ZnSe in P42/mnm
functional: r2SCAN meta-GGA
magnetic moment: 0.00 μ_B/atom

orthorhombic HfS12Tb7 in Pnnm, orthorhombic
functional: r²SCAN+rVV10
remark: 4f moments left out
magnetic moment: 0.00 μ_B/atom

orthorhombic cadmium diphosphide
functional: r2SCAN meta-GGA
magnetic moment: 0.00 μ_B/atom

monoclinic As2S3 (diarsenic trisulfide) in C2/c, monoclinic
functional: r²SCAN+rVV10
magnetic moment: 0.00 μ_B/atom

SrY5P2S4 in P63/mmc
functional: r2SCAN meta-GGA
magnetic moment: 0.00 μ_B/atom

Sr4TiTa3O12 in P4/mcc
functional: r2SCAN meta-GGA
magnetic moment: 0.00 μ_B/atom

trigonal Co2Se4Zn in P3m1, trigonal
functional: r²SCAN+rVV10
magnetic moment: 0.00 μ_B/atom

cubic AuCu3O2 in I4132, cubic
functional: r²SCAN+U
magnetic moment: 0.00 μ_B/atom

takedaite (tricalcium diborate)
functional: r2SCAN meta-GGA
magnetic moment: 0.00 μ_B/atom

YAu2Si2 in P4/nmm
functional: r2SCAN meta-GGA
magnetic moment: 0.00 μ_B/atom

trigonal Po2Te in P-3m1, trigonal
functional: optB86b-vdW
magnetic moment: 0.00 μ_B/atom

monoclinic CdP4Zn in Pc, monoclinic
functional: HSEsol
magnetic moment: 0.00 μ_B/atom

tetragonal AlFe5Si4 in P4/mmm, tetragonal
functional: r2SCAN meta-GGA
magnetic moment: 0.00 μ_B/atom

rhombohedral O2Si7Y2 in R-3m, rhombohedral
functional: DFT (PBEsol)
magnetic moment: 0.00 μ_B/atom

rhombohedral Hf4KN5 in R-3m, rhombohedral
functional: r2SCAN meta-GGA
magnetic moment: 0.00 μ_B/atom

Hg2Ga4GeSiP8 in P2
functional: HSE06 hybrid DFT
magnetic moment: 0.00 μ_B/atom